O-site Cl dopant in amorphous InGaZnO (In/Ga/Zn = 1/1/2), charge +1, as a chloride ion, with Cl bonded to Zn at 2.36 Å, In at 2.49 Å; DFT-r2SCAN (remark: a learned potential made the glass); highest harmonic vibrational frequency of the defect atoms (host fixed): 282 cm⁻¹; AIM charge q(Cl) of that atom: -0.65 e
O-site F dopant in amorphous InGaZnO (In/Ga/Zn = 1/3/6), charge +1, as a fluoride ion, with F bonded to Zn at 2.06 Å, Zn at 2.19 Å, Zn at 2.21 Å, Zn at 2.23 Å; DFT-r2SCAN (remark: a learned potential made the glass); highest harmonic vibrational frequency of the defect atoms (host fixed): 315 cm⁻¹; AIM charge q(F) of that atom: -0.80 e
interstitial O in amorphous In-Zn oxide (In:Zn = 1:3), charge -2, as an oxide ion, with O bonded to Zn at 1.95 Å, Zn at 1.98 Å, In at 2.16 Å; DFT-r2SCAN (remark: a learned potential made the glass); highest harmonic vibrational frequency of the defect atoms (host fixed): 502 cm⁻¹; AIM charge q(O) of that atom: -1.30 e
one F atom replacing one O atom in amorphous In-Ga oxide (In:Ga atomic ratio 2:1), total charge +1, fluoride configuration, F bonded 2.14 Å from one In and 2.19 Å from another; DFT-r2SCAN (remark: a learned potential made the glass; it settled at another place or with other bonds); highest harmonic vibrational frequency of the defect atoms (host fixed): 354 cm⁻¹; AIM charge q(F) of that atom: -0.78 e
O-site F dopant in amorphous InGaZnO (In/Ga/Zn = 1/3/2), total charge +1, fluoride configuration, F bonded 1.87 Å from one Ga and 1.90 Å from another; DFT-r2SCAN (remark: a learned potential made the glass); highest harmonic vibrational frequency of the defect atoms (host fixed): 520 cm⁻¹; AIM charge q(F) of that atom: -0.77 e
one Cl atom replacing one O atom in amorphous Ga-Zn oxide (Ga:Zn atomic ratio 5:1), charge -1, as a chloride ion, with two electrons trapped near it, with Cl bonded to Ga at 2.34 Å, Ga at 2.63 Å; DFT-r2SCAN (remark: a learned potential made the glass; the ion has left its site, so it's more like an interstitial near a neutral vacancy); highest harmonic vibrational frequency of the defect atoms (host fixed): 273 cm⁻¹; AIM charge q(Cl) of that atom: -0.69 e